Calculated properties

monoclinic HfO2, N–Ti complex (NO–TiHf), charge +2, spin 1/2, on the O site with 3 Hf at a mean 2.08 Å, about C1 symmetry, nucleus: O with 1 N at 1.37 Å, 2 Hf at 2.23 to 2.26 Å and 1 Ti at 2.26 Å, 1.37 Å from the atom with the most spin | DD-PBE0 on HSE06 geometries | ¹⁷O A_iso: -10.9 MHz | anisotropic ¹⁷O hyperfine coupling constant b (A∥ = a + 2b): -20.3 MHz | electric quadrupole interaction constant eQV_zz/h of O-17: -11.3 MHz | net unpaired spin inside the atomic Voronoi polyhedron: 0.115 electrons
*NH3 → *NH2 + *H on PF3*-precovered Mo(110), 3.6 PF3* nm⁻², lateral cell area: 1.12 nm² | RPBE//rev-vdW-DF2 | barrier height from the adsorbed reactant to the transition state: 0.95 eV | Ea of the reverse step, with the products adsorbed apart as the reference: 1.62 eV | transition-state destabilization relative to the clean surface, both energies referenced to the gas (positive = less stable): -0.16 eV
H-terminated Ge(100)-(2×1) with one H per dimer atom, reaction Ge-H* + Ti(OiPr)4 → Ge-Ti(OiPr)3* + iPrOH (ligand exchange on a hydrogen-ended surface), lateral cell area of 1.28 nm² | r²SCAN+rVV10 (remark: not checked against measurements; the saddle may be that of another motion) | overall activation energy, largest rise from any state to a later one, with desorption included: 0.95 eV
GaN, substitutional Ir impurity at the Ga site (IrGa), charge -1, spin 3/2, about C3v symmetry, nucleus: Ga with 4 N at 1.90 to 1.96 Å, 3.19 Å from the atom with the most spin, mean of 6 alike | DD-PBE0 on HSE06 geometries | ⁶⁹Ga quadrupole coupling constant: -13.0 MHz | net unpaired spin inside the atomic Voronoi polyhedron: 0.018 electrons
GaAs, substitutional P impurity at the Ga site (PGa), defect charge +2, local symmetry Td | DFT-r2SCAN | average distance between the defect P and its 4 neighbouring As atoms in a supercell of 64 lattice sites sampled at a single k-point: 2.389 Å | total magnetic moment (spin contribution): 0 μ_B
N vacancy with added H and F near the interface of Si3N4 on Si(001), 0.1 angstroms inside the silicon from interface 1 | TASK (remark: one site in one model; shallow levels aren't counted) | thermodynamically stable charge state with the Fermi level at the Si valence band maximum: 1 e | q at EF = E_CBM of Si: 0.00 e
CH3CH(CH3)OH* → CH3C(CH3)OH* + H*, Ru(0001), 1.9 chd nm⁻² precoverage, 1.59 nm² cell, chd: 1,3-cyclohexadiene | harmonic transition-state theory on r²SCAN+rVV10//rev-vdW-DF2 (remark: the same calculation in rev-vdW-DF2 missed its lab check on clean surfaces' barriers; may be too fast, as any rise to the separated fragments isn't counted) | base-10 logarithm of the forward reaction rate constant in s⁻¹ at 200 °C: 6.0 | base-10 logarithm of the forward reaction rate constant in s⁻¹ at 300 °C: 7.1 | base-10 logarithm of the forward reaction rate constant in s⁻¹ at 400 °C: 7.9
homogeneous gas-phase abstraction Al(CH3CH(CH3)O)(CH3)2 + H ⟶ Al(CH3C(CH3)O)(CH3)2 + H2 | CCSD(T)//ωB97X-D3(BJ) | 298 K reaction enthalpy: -44.3 kJ/mol
amorphous Ga-Zn mixed oxide with a molar Ga-to-Zn ratio of 1:1, Ga atom (neighbours O at 1.82, 1.83 and 1.93 Å; H at 1.63 Å; nearest metal Ga at 3.05 Å; 1.63 Å from the defect) at an O vacancy holding one H (charge +1; as H on metal; the missing O was bonded to 1 Ga and 2 Zn; nearest metals Ga at 1.7 Å, Zn at 2.0 Å, Zn at 2.2 Å, Zn at 2.9 Å and Zn at 3.8 Å) | DFT-r2SCAN (remark: not checked against measurements; a learned potential made the glass; without the cell's charged background, about 0.2 eV higher per unit of positive charge; with the core hole its sign may differ) | ΔEB(Ga 1s, initial state) with respect to the pristine-film Ga average: 0.65 eV | defect-induced initial-state shift in the Ga 1s binding energy of the same atom: 0.90 eV
Ti2N [#136], vacancy-mediated Hf diffusion, substitutional on the Ti site, paired with V_Ti | DFT-r2SCAN | Hf magnetic moment in the lowest-energy configuration: 0 μ_B | relaxation volume in the lowest-energy state: 2.0 Å³ | shortest Hf-N distance in the lowest-energy state: 2.13 Å
Ru2Al3 [I4/mmm], S migration by the interstitial mechanism, in the slowest direction, along [001] | PBEsol + harmonic transition-state theory on rescaled r²SCAN geometries and vibrations (remark: not checked against measurements; most of the impurity would be trapped at vacancies, so a measured diffusivity would be lower) | log10 of the diffusion coefficient in m²/s at 100 °C: -44.9 | log10 of the diffusion coefficient in m²/s at 400 °C: -27.3 | log10 of the diffusion coefficient in m²/s at 800 °C: -19.2 | effective activation energy of diffusivity, −kB d(ln D)/d(1/T), at 400 °C: 2.92 eV | base-10 logarithm of the Arrhenius prefactor for diffusion in m²/s at 400 °C: -5.4
amorphous Ga-Zn mixed oxide with a molar Ga-to-Zn ratio of 2:1, O atom (bonded to 2 Ga and 1 Zn at 1.82 to 1.93 Å), quenched, defect-free, sample ID 6 | r²SCAN with semicore states (remark: such values missed their lab check; a learned potential made the glass) | NQCC C_Q for ¹⁷O: 3.64 MHz
low quartz (SiO2), S–Zr complex (SO–ZrSi), N↑ − N↓ equivalent to 0 μB at q = +2 and 1 μB at q = +1, higher-lying local minimum at q = +2 | DD-r²SCAN (remark: it has rearranged away from the named sites) | configuration coordinate displacement ΔQ for the +2/+1 transition: 7.97 amu^½ Å | max. atomic displacement, +2/+1: 0.73 Å
an O vacancy near the interface of Al2O3 on In-terminated InP(001), 2.5 Å into the amorphous Al2O3 from interface 1, the upper cation-terminated (001) face of InP against Al2O3, at a site bonded to 3 Al | HISS (remark: one site in one model; shallow levels aren't counted; includes a wider rearrangement of the stack; a lower structure may be missing) | sole stable charge state within the InP band gap: 2 e
AlN(0001) with 0.75 ML OH and 0.25 ML H2O on top Al sites, recoil ejection of Al(OH2) from the surface, 1.00 nm² cell, 0 K, initial velocity along the outward normal given to the whole Al(OH2) unit, which is anchored by 3 Al-N bonds and whose Al sits 2.36 Å below the top atom | r²SCAN molecular dynamics (remark: not checked against measurements; a weaker kick already tears the group apart; the threshold for a recoil of one of its atoms alone could be quite different) | threshold recoil energy (at which the Al leaves as Al): 24.5 eV
amorphous In2O3 (a-In2O3), O atom (of a hydroxyl; neighbours In at 2.10 Å (which has 6 O), In at 2.27 Å (6 O), In at 2.48 Å (7 O); H at 0.973 Å; 0.97 Å from the defect) at interstitial H (charge +1; as a hydroxyl; nearest metals In at 2.4 Å, In at 2.4 Å, In at 2.5 Å, In at 2.7 Å and In at 3.5 Å) | r²SCAN ΔSCF (remark: a learned potential made the glass; the structure isn't a minimum in HSE06; without the cell's charged background, about 0.2 eV higher per unit of positive charge) | O 1s core-level shift (CLS) from the mean O binding energy in the pristine film: 1.90 eV